First-principles data

| Crystal | Case | Functional | Remark | Result |
|---|---|---|---|---|
| a-HfO2 surface covered with fluorine at 6.7 atoms/nm² | tricarbonyl(trimethylenemethane)ruthenium adsorbed, 1.19 nm² cell | r2SCAN+rVV10 | one patch of a glass that a learned potential made; the slab has a lower form | difference in cell dipole moment, after minus before adsorption (positive if its positive end points outward) 0.36 e Å; ΔZPE for adsorption 0.03 eV; harmonic entropy change of adsorption, ΔS_ads(250 °C, 1 bar) -186 J/(mol K) |
| NH2- and H-passivated Si(100)-(2×1) with one of each on every dimer and the NH2 groups lined up on a single side of the row | reaction Si-H* + Ru(tmm)(CO)3 → Si-Ru(CO)3(tmm·H)* (Ru(tmm)(CO)3 = tricarbonyl(trimethylenemethane)ruthenium), 1.18 nm² cell | ωB97M-V//r2SCAN+rVV10 | r2SCAN+rVV10 missed its lab check on barriers; from a constrained structure, not a true saddle | reaction barrier from the adsorbed state 2.17 eV; energy of the transition state with respect to the separated reactants 1.63 eV |
| bare Ru(0001) | reaction Ru(tmm)(CO)3 → Ru(tmm)(CO)2* + CO* (Ru(tmm)(CO)3 = tricarbonyl(trimethylenemethane)ruthenium) at a full inhibitor layer of p-toluidine (bound by toluidine → C7H8N* + ½ H2; 1.9 per nm²), less one molecule per cell,, 1.57 nm² cell | r2SCAN+rVV10 | an unconfirmed saddle | min of the two reacting Ru-C distances at the TS 2.42 Å; longer of the two reacting Ru-C distances at the TS 3.45 Å; d(Ru–Ru) of the reacting atoms at the TS 2.83 Å |
| pristine (100) surface of TiN | reaction MoO2Cl2 → MoO2Cl* + Cl* at a full inhibitor layer of 1,3-diisopropylimidazol-2-ylidene (bound by IiPr → C9H15N2* + ½ H2; 1.7 per nm²), 1.78 nm² cell | rev-vdW-DF2//r2SCAN+rVV10 | not checked against measurements; its electronic state is in doubt | final-state energy with products adsorbed, relative to reactants at infinite separation -2.88 eV |
| bare Cu(111) | reaction CoCp(CO)2 → Co(C5H5)(CO)* + CO* (CoCp(CO)2 = dicarbonyl(cyclopentadienyl)cobalt) at a full inhibitor layer of acetic acid (bound by AcOH → C2H3O2* + ½ H2; 6.7 per nm²), less one molecule per cell,, 1.48 nm² cell, gas at 10 Pa | transition-state theory on r2SCAN+rVV10 | not checked against measurements; the inhibitors move aside, over an unknown barrier; with estimated vibrations | log10(ν / s⁻¹) of the reaction out of the adsorbed state at 250 °C 12.6; common logarithm of the forward reaction rate coefficient (per second, from the adsorbed state) at 250 °C -2.6 |
| amorphous Si3N4, surface groups: 4.3 NH2/nm² + 4.3 NH/nm² | reaction [C8H18O3P]* + Mo(CO)6 → [C8H18O3P]Mo(CO)5* + CO at a full inhibitor layer of octylphosphonic acid (bound by OctPO3H2 + NH2* → PC8H18O3* + NH3; 4.3 per nm²), less one molecule per cell,, 1.16 nm² cell, gas at 10 Pa | transition-state theory on optB88-vdW//r2SCAN+rVV10 | not checked against measurements; its edge-sharing tetrahedra may be unusually reactive; one patch of a glass that a learned potential made; the reference layer relaxed to a lower form; the slab has a lower form; with estimated vibrations | Arrhenius activation energy for reaction from the adsorbed state (250 °C) 1.91 eV; common logarithm of the forward reaction rate coefficient (per second, from the adsorbed state) at 250 °C -6.2; lg(k_rev/s⁻¹), T = 250 °C 6.0; log10 of the reaction probability per surface collision at 250 °C -17.3 |
| clean (110) surface of tungsten | reaction [C6H12BO2]* + HfCl4 → Cl* + [C6H12BO2]HfCl3* at a full inhibitor layer of pinacolborane (bound by HBpin → BC6H12O2* + ½ H2; 2.7 per nm²), 1.48 nm² cell, gas at 10 Pa | transition-state theory on rev-vdW-DF2//r2SCAN+rVV10 | not checked against measurements; from a constrained structure, not a true saddle; the top may be a constrained point on the way into the layer; with estimated vibrations | log₁₀ of the net reaction rate per surface site (s⁻¹) at 150 °C, side reactions ignored -24.2; log₁₀ of the net reaction rate per surface site (s⁻¹) at 250 °C, side reactions ignored -19.8; log₁₀ of the net reaction rate per surface site (s⁻¹) at 350 °C, side reactions ignored -16.8 |
| amorphous Ta2O5 surface bearing 4.7 OH groups per nm² | reaction O-H* + Ru(EtCp)(NC4H4) → O-Ru(NC4H4)* + EtCpH (Ru(EtCp)(NC4H4) = (ethylcyclopentadienyl)(pyrrolyl)ruthenium), 1.27 nm² cell, gas at 10 Pa | transition-state theory on r2SCAN+rVV10 | this method missed its lab check on sticking probabilities; one patch of a glass that a learned potential made; the slab has a lower form | log₁₀ of the net reaction rate per surface site (s⁻¹) at 250 °C, side reactions ignored -10.6; log₁₀ of the net reaction rate per surface site (s⁻¹) at 350 °C, side reactions ignored -6.3; log₁₀ of the net reaction rate per surface site (s⁻¹) at 450 °C, side reactions ignored -4.9 |
| methyl-terminated amorphous SiO2 with residual OH (2.8 Si-CH3 and 1.4 OH per nm²), a model of SiOCH | tricarbonyl(trimethylenemethane)ruthenium adsorbed on a full inhibitor layer of 1,3-diisopropylimidazol-2-ylidene (bound by IiPr + H* → C9H17N2*; 0.7 per nm²), 1.45 nm² cell | ωB97M-V//r2SCAN+rVV10 | not checked against measurements; one patch of a glass that a learned potential made; the slab may have a lower form | molecular ΔE_ads (negative for binding) -0.60 eV |
| Si0.5Ge0.5(100) with OH on each dimer's Si and H on its Ge, on alternate sides of the row | reaction Ge-H* + Ru(EtCp)2 → Ge-Ru(EtCp)* + EtCpH (Ru(EtCp)2 = bis(ethylcyclopentadienyl)ruthenium), 1.22 nm² cell, gas at 10 Pa | transition-state theory on HSE06-D3(BJ)//r2SCAN+rVV10 | r2SCAN+rVV10 missed its lab check on sticking probabilities; a lower path may exist; crowded by its periodic images; one random arrangement of the alloy | Arrhenius activation energy for reaction from the adsorbed state (250 °C) 2.23 eV; common logarithm of the forward reaction rate coefficient (per second, from the adsorbed state) at 250 °C -8.8; lg(k_rev/s⁻¹), T = 250 °C 1.5; log10 of the reaction probability per surface collision at 250 °C -17.0 |
| pristine (110) surface of NiAl | reaction MoO2Cl2 → MoO2Cl* + Cl* at a full inhibitor layer of aniline (bound by aniline → C6H6N* + ½ H2; 4.3 per nm²), 0.92 nm² cell, gas at 10 Pa | transition-state theory on rev-vdW-DF2//r2SCAN+rVV10 | not checked against measurements; from a constrained structure, not a true saddle; other bonds change too; the inhibitors move aside, over an unknown barrier; the product can fall back, so it assumes a further step that takes 1 s; the top may be a constrained point on the way into the layer; with estimated vibrations | log₁₀ of the net reaction rate per surface site (s⁻¹) at 250 °C, side reactions ignored -15.3; log₁₀ of the net reaction rate per surface site (s⁻¹) at 400 °C, side reactions ignored -14.9; log₁₀ of the net reaction rate per surface site (s⁻¹) at 550 °C, side reactions ignored -14.7 |
| Co native oxide surface model: wurtzite CoO(0001), 5.7 OH/nm², all bridging | reaction Ru(tmm)(CO)3 → Ru(tmm)(CO)2* + CO (Ru(tmm)(CO)3 = tricarbonyl(trimethylenemethane)ruthenium) at a full inhibitor layer of 3-hexyne (bound by hexyne + H* → C6H11*; 2.8 per nm²), less one molecule per cell,, 1.40 nm² cell, gas at 10 Pa | transition-state theory on rev-vdW-DF2//r2SCAN+rVV10 | not checked against measurements; an unconfirmed saddle; this method nearly closes the oxide's gap; with estimated vibrations | Arrhenius activation energy for reaction from the adsorbed state (250 °C) 1.48 eV; common logarithm of the forward reaction rate coefficient (per second, from the adsorbed state) at 250 °C -1.2; lg(k_rev/s⁻¹), T = 250 °C 9.0; log10 of the reaction probability per surface collision at 250 °C -15.3 |
| disordered RuO2 layer on Ru(0001), with 3.8 OH per nm² (a model of ruthenium's native oxide) | reaction O-H* + Zr(NMe2)4 → O-Zr(NMe2)3* + HNMe2 (Zr(NMe2)4 = tetrakis(dimethylamido)zirconium), 1.57 nm² cell | r2SCAN+rVV10 | this method missed its lab check on barriers; includes a change of the surface's moments; includes a rearrangement of the surface; one patch of a glass that a learned potential made | reaction barrier from the adsorbed state 0.15 eV |
| amorphous MoO3 with 4.1 OH per nm² (a model of molybdenum's native oxide), carrying the product of O-H* + Ru(EtCp)(NC4H4) → O-Ru(EtCp)* + pyrrole | reaction Ru(EtCp)* + H2 → RuH(EtCp)* + H* (with that H on an atom that held the fragment), 1.46 nm² cell | optB88-vdW//r2SCAN+rVV10 | not checked against measurements; from a constrained structure, not a true saddle; one patch of a glass that a learned potential made; the precursor's own reaction is doubtful | reaction barrier from the adsorbed state 0.81 eV; energy of the transition state with respect to the separated reactants 0.67 eV |
| NiSi(010) without adsorbates, in the Pnma convention that takes b as the shortest axis | reaction C5H14NSi* → CH2* + C4H12NSi* at a full inhibitor layer of (dimethylamino)trimethylsilane (bound by SiMe3(NMe2) → SiC5H14N* + ½ H2; 0.9 per nm²), 1.13 nm² cell | r2SCAN+rVV10 | this method missed its lab check on layers' densities and losses; the products may lie far above their lowest places; the slab has a lower form | energy of reaction to the adsorbed products 1.13 eV |
| bare Ta(110) | full inhibitor layer of aniline (bound by aniline → C6H6N* + ½ H2), 1.23 nm² cell, 2.4 molecules per nm² | r2SCAN+rVV10 | - | mean d(N-Ta) of the bonds to the surface 2.19 Å; mean d(C-Ta) of the bonds to the surface 2.45 Å; mean charge of a molecule's largest adsorbed fragment from Bader analysis -2.37 e; change in the cell's dipole moment from the uninhibited surface (positive if its positive end points outward) 1.31 e Å |